Computed values

An In atom (bonded to 5 O; 3.38 Å from the defect) at an O vacancy (charge 0; the missing O was bonded to 2 In and 1 Ga; nearest metals In at 1.5 Å, Ga at 1.9 Å, Zn at 3.0 Å, In at 3.1 Å and Ga at 3.4 Å) in low-density amorphous InGaZnO4 (4.75 g/cm³) was studied in r²SCAN (remark: not checked against measurements; a learned potential made the glass; includes a lasting rearrangement of the glass; with the core hole its sign may differ), where its initial-state indium 1s core-electron binding energy minus its mean value in the film without defects equals -0.19 eV and its initial-state In 1s core-level shift (CLS) from the same atom's binding energy in the pristine structure equals -0.23 eV.

The reaction Hf-O + HCl → Hf-Cl + H-O of one molecule with one Hf-O bond in amorphous HfO2 (at one 1.92 Å bond picked for a low transition state and for a low product, with the attacked Hf bonded to 7 O, and the leaving O to 2 Hf at an angle of 113° to the bond) was studied in r²SCAN+rVV10 (remark: this method missed its lab check on reaction energies; a learned potential made the glass; other bonds change too; the search is unsure in glasses with a metal; the molecule falls apart with no barrier; the attacked bond doesn't fully break), where its E(product) − E(empty glass) − E(free molecule) equals -0.67 eV.

The band of the torsion of OH bonded to Si (one mode per cell) at the reacting site after the step O-HfCl3* + N2H4 → O-HfCl2(NHNH2)* + HCl (earlier: HfCl4 binds at O-H and loses Cl as HCl) on Q³ α-cristobalite SiO2(101) surface (4.9 SiOH nm⁻²) (1.6 nm² supercell) was studied in rev-vdW-DF2 (remark: such values missed their lab check in r2SCAN+rVV10; the product may have lower forms), where its harmonic vibrational frequency equals 759 cm⁻¹.

Within harmonic transition-state theory on rev-vdW-DF2, *HCOOH → *COOH + *H on Ru(0001) predosed with oxygen to 11.8 atoms nm⁻² (1.02 nm² surface supercell) (remark: this method missed its lab check on clean surfaces' barriers) is found to have a log10 of the forward rate constant in s⁻¹ at 200 °C of 0.4, a log10 of the forward rate constant in s⁻¹ at 300 °C of 2.4, a log10 of the forward rate constant in s⁻¹ at 400 °C of 3.7, a 300 °C reverse rate constant per site at unit coverages, log10(k/s⁻¹) of 5.5 and a log10 of the reactive sticking coefficient at 300 °C, neglecting site blocking by the layer of -9.2.

Within rev-vdW-DF2//r²SCAN+rVV10, Cl2 adsorbed on F-terminated Si(100)-(2×1) with one F per dimer atom (associative (non-dissociative) adsorption at 0.85 nm⁻²) (remark: not checked against measurements; at best metastable, as a reacted form is lower in r2SCAN+rVV10) is found to have an adsorption energy, defined as E(adsorbate/surface) − E(surface) − E(free adsorbate) of -0.17 eV.

self-trapped holes (a peroxide at charge +2) in amorphous In-Ga-Zn oxide (In:Ga:Zn = 2:3:1) (on atoms within a few Å of an O site at the top of the valence band, originally bonded to Ga at 1.86 Å, Zn at 1.88 Å, In at 2.06 Å) was studied in HISS (remark: a learned potential made the glass; not checked against measurements, and a related check on crystals missed; a single hole may be bound too weakly; one site in one model; includes a lasting rearrangement of the glass; a lower form of another sort isn't counted), where its effective U parameter (correlation energy) equals -0.42 eV.